Computed values

[DFT (r2SCAN)] Sr3In2Ge3O12 (space group Ia-3d): energy above hull = 0.0 meV/atom, cohesive energy = 5.18 eV/atom, density = 5.58 g/cm³